Simulation summary

cyclo[C(CH2CH3)CH2CH2CH2CH2]* → cyclo[C(CH2CH3)CH2CH2CH2CH]* + H* on the Al-terminated (10-11) surface of Ni2Al3 | rev-vdW-DF2 (remark: this method missed its lab check) | activation energy (Ea) relative to the adsorbed reactant state 1.07 eV
Ti2CN in I41/amd, point defect Ga_N, ordered alloy | r2SCAN meta-GGA (remark: not checked against measurements) | solution energy of Ga relative to bulk Ga and N2 6.89 eV
am-Ga2O3, Ga atom (neighbours O at 1.89, 1.93, 1.96 and 2.01 Å; H at 1.66 Å; nearest metal Ga at 2.68 Å; 1.66 Å from the defect) at interstitial H (charge -1; as H on metal; nearest metals Ga at 1.7 Å, Ga at 1.9 Å, Ga at 2.8 Å, Ga at 3.2 Å and Ga at 3.3 Å) | LAK on r2SCAN geometries (remark: such values missed their lab check; a learned potential made the glass; usually not the lowest form at this charge) | nuclear quadrupole coupling constant C_Q of ⁷¹Ga -16.9 MHz | quadrupolar asymmetry parameter ηQ 0.40
amorphous indium zinc oxide with an atomic In:Zn ratio of 1:2, O atom (bonded to 1 In and 3 Zn; 3.25 Å from the defect) at an O vacancy with two H 4.3 Å away (charge 0; as two H on metals; the missing O was bonded to 4 In; the metals nearest to the vacant site are In at 2.2 Å, In at 2.7 Å, In at 2.7 Å, In at 2.9 Å and Zn at 3.0 Å) | HSE06 on r2SCAN geometries (remark: such values missed their lab check; a learned potential made the glass; includes a lasting rearrangement of the glass) | oxygen-17 quadrupolar coupling C_Q -2.64 MHz